compound; space group; system; method; remark; calculated occupied-unoccupied gap [eV]
Al6Ga2As5Sb3; Cm, No. 8; neutral arsenic vacancy defect (VAs) (site 3 of 5), 32-atom cell; MS0; -; 0.000
CdHg2Te3; Pm; Ga substituting for Hg (site 3 of 4), 1 in 8; DFT (PBEsol); -; 0.000
gallium aluminum antimonide Ga5Al2Sb7; I-4m2, No. 119; substitutional tin impurity at the antimony site (SnSb) (site 4 of 4), 14.3% Sn; DFT (r2SCAN); -; 0.000
mercury zinc telluride Hg2Zn3Te5; Cm, No. 8; neutral tellurium interstitial (Te(i)), 30-atom cell; DFT-LDA; -; 0.107
geikielite (MgTiO3); R-3; Ru substituting for Mg, 1 in 8; hybrid DFT (HSE06); -; 2.576
cesium chromium sulfide CsCr5S8; C2/m, No. 12; substitutional chlorine impurity at the sulfur site (ClS) (site 1 of 4), 1 in 16; DFT-LDA; not the ground state; 0.000
cadmium mercury sulfide CdHg2S3; Cm, No. 8; neutral mercury-on-sulfur antisite defect (HgS) (next to 1 Cd and 3 Hg), 30-atom cell; hybrid DFT (HSE06); doubtful; 0.117
CdIn2SnAs4; I-42m; Bi substituting for Sn, 1 in 4; mBJ; -; 0.000